Simulation summary

According to PBE, tetragonal Pt₂Pd₂Fe₃Mn (space group P4mm, No. 99) (-1.2% strain applied along the [001] axis) has a density of electronic states g(E) within roughly 0.2 eV on either side of the Fermi level of 0.700 states/eV per atom, a spin polarisation in the vicinity of the Fermi level of -51.34 %, a max. atomic spin moment m_s of 3.705 μ_B, an E(ε) − E(0) of 1.080 meV per atom and a σ_uniaxial (tensile > 0) of -1.882 GPa.
According to rev-vdW-DF2, trigonal GeSc₂Sb₂Te₇ (space group P3̄m1, No. 164) has a volume per atom of 30.5 Å³ per atom.
According to optB88-vdW, Hf2Ni3Si4 (space group Cmce) (+2% biaxial strain in the (001) plane) has a density of electronic states g(E) within roughly 0.4 eV on either side of the Fermi level of 0.426 states/eV per atom, an E(ε) − E(0) of 10.02 meV per atom and an average in-plane stress (tensile positive) of 5.530 GPa.
At the r²SCAN level, an atomically thin sheet of SnTaTe₄ (remark: doubtful: it includes the strain energy of another functional's geometry) shows a formation energy from the elements of -0.25 eV/atom.